First-principles data

When Ga diffusing interstitially in HZO (space group #7) (an ordered alloy, path: the lowest for long-range travel along one line, charge +3) is calculated with r²SCAN (remark: a rival form or path lies close; not checked against measurements), the diffusion barrier at -1.5% volume change under isotropic (hydrostatic) strain is 2.048 eV, the diffusion barrier at +1.5% volume change under isotropic (hydrostatic) strain is 2.150 eV, the migration energy at -2% biaxial strain in the (001) plane is 1.975 eV, the migration energy at +2% biaxial strain in the (001) plane is 2.271 eV, the diffusion barrier under uniaxial [100] loading, strain -1% is 2.083 eV and the diffusion barrier under uniaxial [100] loading, strain +1% is 2.129 eV.
When N migration by the interstitial mechanism in 4H-SiC (space group P63mc) (path: the lowest for long-range travel within one plane, charge -1) is calculated with r²SCAN (remark: a rival form or path lies close; not checked against measurements), the diffusion barrier at -1.5% volume change under isotropic (hydrostatic) strain is 2.506 eV, the diffusion barrier at +1.5% volume change under isotropic (hydrostatic) strain is 2.443 eV, the migration energy at -2% biaxial strain in the (001) plane is 2.397 eV, the migration energy at +2% biaxial strain in the (001) plane is 2.437 eV, the migration energy at -1% strain under uniaxial stress along [100], most favorable orientation is 2.482 eV and the migration energy at +1% strain under uniaxial stress along [100], most favorable orientation is 2.479 eV.
When Va_Al-mediated Zn_Al diffusion in aluminum nitride (path: the lowest for long-range travel within one plane, charge -4) is calculated with r²SCAN (remark: the pair may not be bound; a rival form or path lies close; not checked against measurements), the diffusion barrier at -1.5% volume change under isotropic (hydrostatic) strain is 2.344 eV, the diffusion barrier at +1.5% volume change under isotropic (hydrostatic) strain is 2.415 eV, the migration energy at -2% biaxial strain in the (001) plane is 2.213 eV, the migration energy at +2% biaxial strain in the (001) plane is 2.557 eV, the migration energy at -1% strain under uniaxial stress along [100], most favorable orientation is 2.249 eV and the migration energy at +1% strain under uniaxial stress along [100], most favorable orientation is 2.341 eV.
When Ge migration by the interstitial mechanism in bixbyite In2O3 (space group Ia-3) (path: the lowest for long-range travel, charge +4) is calculated with r²SCAN (remark: depends on the cell's size; a rival form or path lies close; not checked against measurements), the diffusion barrier at -1.5% volume change under isotropic (hydrostatic) strain is 1.146 eV, the diffusion barrier at +1.5% volume change under isotropic (hydrostatic) strain is 1.280 eV, the activation energy for migration in the most favorable orientation, (001) biaxial strain of -2% is 0.905 eV, the activation energy for migration in the most favorable orientation, (001) biaxial strain of +2% is 0.929 eV, the migration energy at -1% strain under uniaxial stress along [110], most favorable orientation is 1.065 eV and the migration energy at +1% strain under uniaxial stress along [110], most favorable orientation is 1.164 eV.
We ran PBEsol on Va_Au-mediated Ti_Au diffusion in gold (path: the lowest for long-range travel) (remark: this method missed its lab check) and found that its diffusion barrier at -1.5% volume change under isotropic (hydrostatic) strain is 1.387 eV, its diffusion barrier at +1.5% volume change under isotropic (hydrostatic) strain is 1.283 eV, its activation energy for migration in the most favorable orientation, (111) biaxial strain of -2% is 1.395 eV, its activation energy for migration in the most favorable orientation, (111) biaxial strain of +2% is 1.337 eV, its migration energy at -1% strain under uniaxial stress along [100], most favorable orientation is 1.313 eV and its migration energy at +1% strain under uniaxial stress along [100], most favorable orientation is 1.278 eV.
When Mo migration by the interstitial mechanism in monoclinic HfO2 (space group P21/c) (path: the lowest for long-range travel along one line, charge +2) is calculated with r²SCAN (remark: a rival form or path lies close; the supercell may bias an open shell's anisotropy; not checked against measurements), the diffusion barrier at -1.5% volume change under isotropic (hydrostatic) strain is 3.087 eV, the diffusion barrier at +1.5% volume change under isotropic (hydrostatic) strain is 2.700 eV, the migration energy at -2% biaxial strain in the (001) plane is 3.166 eV, the migration energy at +2% biaxial strain in the (001) plane is 2.549 eV, the diffusion barrier under uniaxial [100] loading, strain -1% is 3.010 eV and the diffusion barrier under uniaxial [100] loading, strain +1% is 2.765 eV.
When Va_Cu-mediated In_Cu diffusion in copper (path: the lowest for long-range travel) is calculated with PBEsol (remark: this method missed its lab check), the diffusion barrier at -1.5% volume change under isotropic (hydrostatic) strain is 0.893 eV, the diffusion barrier at +1.5% volume change under isotropic (hydrostatic) strain is 0.838 eV, the activation energy for migration in the most favorable orientation, (111) biaxial strain of -2% is 0.919 eV, the activation energy for migration in the most favorable orientation, (111) biaxial strain of +2% is 0.840 eV, the migration energy at -1% strain under uniaxial stress along [100], most favorable orientation is 0.837 eV and the migration energy at +1% strain under uniaxial stress along [100], most favorable orientation is 0.823 eV.
When O diffusing interstitially in CuAu-I ordered GaInAs2 (space group #115) (an ordered alloy, path: the lowest for long-range travel within one plane, charge 0) is calculated with r²SCAN (remark: a rival form or path lies close; not checked against measurements), the diffusion barrier at -1.5% volume change under isotropic (hydrostatic) strain is 1.502 eV, the diffusion barrier at +1.5% volume change under isotropic (hydrostatic) strain is 1.489 eV, the migration energy at -2% biaxial strain in the (001) plane is 1.568 eV, the migration energy at -1% strain under uniaxial stress along [100] of the tetragonal cell, most favorable orientation is 1.543 eV and the migration energy at +1% strain under uniaxial stress along [100] of the tetragonal cell, most favorable orientation is 1.503 eV.
We ran PBEsol on Va_Al-mediated Sn_Al diffusion in aluminum (path: the lowest for long-range travel) (remark: this method missed its lab check) and found that its diffusion barrier at -1.5% volume change under isotropic (hydrostatic) strain is 0.743 eV, its diffusion barrier at +1.5% volume change under isotropic (hydrostatic) strain is 0.685 eV, its activation energy for migration in the most favorable orientation, (111) biaxial strain of -2% is 0.758 eV, its activation energy for migration in the most favorable orientation, (111) biaxial strain of +2% is 0.683 eV, its migration energy at -1% strain under uniaxial stress along [100], most favorable orientation is 0.694 eV and its migration energy at +1% strain under uniaxial stress along [100], most favorable orientation is 0.677 eV.
We ran r²SCAN on P migration by the vacancy mechanism in beta-Si3N4 (space group P63/m) (path: the lowest for long-range travel along one line, on N's site, paired with a vacancy of N, charge +1) (remark: a rival form or path lies close; not checked against measurements) and found that its diffusion barrier at -1.5% volume change under isotropic (hydrostatic) strain is 4.916 eV, its diffusion barrier at +1.5% volume change under isotropic (hydrostatic) strain is 4.823 eV, its migration energy at -2% biaxial strain in the (001) plane is 4.934 eV, its migration energy at +2% biaxial strain in the (001) plane is 4.753 eV, its migration energy at -1% strain under uniaxial stress along [100], most favorable orientation is 4.921 eV and its migration energy at +1% strain under uniaxial stress along [100], most favorable orientation is 4.954 eV.
We ran r²SCAN on Al migration by the vacancy mechanism in wurtzite ZnO (space group P63mc) (path: the lowest for long-range travel within one plane, on Zn's site, paired with a vacancy of Zn, charge -1) (remark: a rival form or path lies close; not checked against measurements) and found that its diffusion barrier at -1.5% volume change under isotropic (hydrostatic) strain is 1.800 eV, its diffusion barrier at +1.5% volume change under isotropic (hydrostatic) strain is 1.939 eV, its migration energy at -2% biaxial strain in the (001) plane is 1.689 eV, its migration energy at +2% biaxial strain in the (001) plane is 2.041 eV, its migration energy at -1% strain under uniaxial stress along [100], most favorable orientation is 1.797 eV and its migration energy at +1% strain under uniaxial stress along [100], most favorable orientation is 1.849 eV.
When C diffusing interstitially in monoclinic gallium oxide (path: the lowest for long-range travel along one line, charge +4) is calculated with r²SCAN (remark: a rival form or path lies close; not checked against measurements), the diffusion barrier at -1.5% volume change under isotropic (hydrostatic) strain is 1.420 eV, the diffusion barrier at +1.5% volume change under isotropic (hydrostatic) strain is 1.434 eV, the migration energy at -2% biaxial strain in the (001) plane is 1.452 eV, the migration energy at +2% biaxial strain in the (001) plane is 1.443 eV, the diffusion barrier under uniaxial [100] loading, strain -1% is 1.420 eV and the diffusion barrier under uniaxial [100] loading, strain +1% is 1.433 eV.